PBE gives neutral antisite C on the Si sublattice (site 1 of 2) in TiSiC2 [P3m1, #156] (cell size N_atoms = 32) a computed largest E_g near the Fermi energy of 0.952 eV and a computed gap between the highest occupied and lowest unoccupied levels of 0.952 eV.
HSE06 gives Ti incorporated on the Ga sublattice in Cs2LiGaH4F2 [C2/m, #12] (sublattice concentration 1/4) a computed largest E_g near the Fermi energy of 3.627 eV, a computed gap between the highest occupied and lowest unoccupied levels of 3.627 eV, a total magnetization of the cell of 1 μB and a max. atomic spin moment m_s of 0.834 μB.
HSE06@PBE gives the neutral O vacancy in antiperovskite lithium oxybromide [Pm-3m, #221] (cell size N_atoms = 40) a computed largest E_g near the Fermi energy of 3.524 eV and a computed gap between the highest occupied and lowest unoccupied levels of 2.017 eV.
HSE06@PBE predicts that Bi incorporated on the Si sublattice in GeSiS4 [I-4, #82] (sublattice concentration 1/5) has a computed largest E_g near the Fermi energy of 1.629 eV, a computed gap between the highest occupied and lowest unoccupied levels of 0.749 eV, a total magnetization of the cell of 1 μB and a max. atomic spin moment m_s of 0.117 μB.
HSE06 gives As incorporated on the S sublattice in a sheet of tungsten disulfide (12.5% As-doped) a computed largest E_g near the Fermi energy of 1.800 eV and a computed gap between the highest occupied and lowest unoccupied levels of 0.000 eV.
HSE06@PBE gives GaAl3P4 [P1, #1] a computed largest E_g near the Fermi energy of 2.295 eV and a computed gap between the highest occupied and lowest unoccupied levels of 2.295 eV.
PBE0 gives SnGeSi10 [Cm, #8] a computed largest E_g near the Fermi energy of 1.915 eV and a computed gap between the highest occupied and lowest unoccupied levels of 1.915 eV.
optB88-vdW gives neutral antisite Hf on the Ti sublattice in hafnium titanate [Pc, #7] (cell size N_atoms = 24) a computed largest E_g near the Fermi energy of 3.231 eV and a computed gap between the highest occupied and lowest unoccupied levels of 3.231 eV. As measured, HfTiO4 (orthorhombic, Pbcn) has an optical gap of 3.42 eV (nanostructure, nanocrystalline sputtered film, allowed indirect transition, optical transmission).
r²SCAN predicts that Zn incorporated on the Bi sublattice in a sheet of bismuth telluride (7.14% Zn-doped) has a computed largest E_g near the Fermi energy of 1.304 eV and a computed gap between the highest occupied and lowest unoccupied levels of 0.000 eV.
GFN1-xTB (tight binding) predicts that Cl incorporated on the Se sublattice (site 2 of 3) in W2SSe3 [C2/m, #12] (8.33% Cl-doped) has a computed largest E_g near the Fermi energy of 0.388 eV and a computed gap between the highest occupied and lowest unoccupied levels of 0.000 eV.
r²SCAN predicts that Ir incorporated on the Os sublattice (site 2 of 2) in osmium monosilicide [R3, #146] (+1% equibiaxial strain parallel to (111), Ir doping level 25%) has a computed largest E_g near the Fermi energy of 0.509 eV and a computed gap between the highest occupied and lowest unoccupied levels of 0.000 eV. In the lab, undoped OsSi (cubic, P213) shows a band gap of 0.34 eV.
HSE06@PBE predicts that HfSnS4 [P-3m1, #164] has a computed largest E_g near the Fermi energy of 1.953 eV and a computed gap between the highest occupied and lowest unoccupied levels of 1.953 eV.
PBE predicts that CsKPtCl3Br3 [R3m] has a computed largest E_g near the Fermi energy of 1.633 eV and a computed gap between the highest occupied and lowest unoccupied levels of 1.633 eV.
LDA predicts that AlIn2P2As [I-4m2, #119] has a computed largest E_g near the Fermi energy of 0.912 eV and a computed gap between the highest occupied and lowest unoccupied levels of 0.912 eV.
PBE predicts that N incorporated on the O sublattice (site 2 of 6) in Hf2ZrTiO8 [Pmm2, #25] (sublattice concentration 1/16) has a computed largest E_g near the Fermi energy of 1.898 eV and a computed gap between the highest occupied and lowest unoccupied levels of 0.681 eV.
LDA predicts that Bi2BrI5 [Cm] has a computed largest E_g near the Fermi energy of 1.969 eV and a computed gap between the highest occupied and lowest unoccupied levels of 1.969 eV.